Computed values

We ran MACE-MPA-0 (machine-learned potential) on Ca2LaTaO6 (#12) (strained +3.38% in shear between [100] and [010]) and found that its strain-induced change in total energy is 1.037 meV atom⁻¹ and its stress in shear is 0.682 GPa. When LaBiAl2O6 (#44) (+1.5% [100] uniaxial strain) is calculated with r2SCAN, the strain-induced change in total energy is 2.326 meV atom⁻¹ and the tension-positive uniaxial stress is 4.489 GPa. We ran r²SCAN+D3(BJ)-ATM on NaBC (#194) (-1.5% biaxial strain parallel to (0001)) and found that its strain-induced change in total energy is 8.036 meV atom⁻¹ and its average in-plane stress (σ_xx + σ_yy)/2 (tensile > 0) is -9.484 GPa. When HgCd4STe4 (#160) (-0.8% biaxial strain parallel to (0001)) is calculated with Stillinger-Weber (force field), the strain-induced change in total energy is 1.112 meV atom⁻¹ and the average in-plane stress (σ_xx + σ_yy)/2 (tensile > 0) is -0.704 GPa. When Cd2Zn3S2Te3 (#160) (+0.8% biaxial strain parallel to (0001)) is calculated with PBEsol, the strain-induced change in total energy is 0.993 meV atom⁻¹ and the average in-plane stress (σ_xx + σ_yy)/2 (tensile > 0) is 0.745 GPa. When In6As5N (P31m) (-1% biaxial strain in the (10-10) plane) is calculated with r²SCAN+D4, the strain-induced change in total energy is 1.844 meV atom⁻¹ and the average in-plane stress (σ_xx + σ_yy)/2 (tensile > 0) is -1.198 GPa. We ran r2SCAN on w-BN (P63mc) (-0.5% biaxial strain in the (11-20) plane) and found that its strain-induced change in total energy is 1.123 meV atom⁻¹ and its average in-plane stress (σ_xx + σ_yy)/2 (tensile > 0) is -5.418 GPa. We ran MACE-MPA-0 (machine-learned potential) on Al2In2N2PAs (#25) (-1% biaxial strain parallel to (100)) (remark: doubtful: it relaxed to a cell whose proportions differ from the given one's by over 8%) and found that its strain-induced change in total energy is 1.374 meV atom⁻¹ and its average in-plane stress (σ_xx + σ_yy)/2 (tensile > 0) is -1.256 GPa.